{"compound": "HfTiGeSi₃", "space_group": "C2, #5", "system": "(100) face, 6.4 Å thick layer", "method": "DFT (LDA)", "avg. NN distance rNN [Å]": 2.539, "z_max − z_min of the slab's atomic positions [Å]": 4.559, "shortest interatomic contact [Å]": 2.491}